Computed values

a-InGaZnO4 (low density, 5.53 g/cc), O atom (bonded to 1 In, 1 Ga and 1 Zn; 1.62 Å from the defect) at interstitial H (charge -1; as a hydroxyl; nearest metals Ga at 2.3 Å, Zn at 2.6 Å, In at 2.8 Å, In at 2.8 Å and Zn at 2.9 Å); r²SCAN (remark: such values missed their lab check; a learned potential made the glass; it may ionize in a larger cell; metals trap two of the electrons, and in HSE06 such forms are almost never as stable as charge +1; includes a lasting rearrangement of the glass); quadrupole coupling C_Q of ¹⁷O: -2.12 MHz; field-gradient asymmetry η: 0.88